DFT results

HISS predicts that an aluminum dangling bond with three N neighbours plus an added Cl atom, near the interface of Si$_{3}$N$_{4}$ grown on the polar faces of Al$_{0.25}$Ga$_{0.75}$N (in the Al$_{0.25}$Ga$_{0.75}$N layer, 0.7 Å from its metal-polar (0001) boundary with Si$_{3}$N$_{4}$ (interface 1)) (remark: one site in one model; the site was built around H, so may be tight; a lower structure may be missing; not checked against measurements) has a binding energy E$_{b}$ referenced to an isolated Cl atom, positive for a bound state, with the defect charge unchanged at 0 of 3.71 eV, an E$_{bind}$(Cl) (relative to the isolated atom, ε$_{F}$ at the VBM of Al$_{0.25}$Ga$_{0.75}$N, positive if exothermic) of 0.01 eV, a Cl binding energy E$_{b}$ (free-atom reference, positive if bound, E$_{F}$ at Al$_{0.25}$Ga$_{0.75}$N midgap) of 2.31 eV and a Cl binding energy E$_{b}$ (free-atom reference, positive if bound, E$_{F}$ at the Al$_{0.25}$Ga$_{0.75}$N CBM) of 3.71 eV.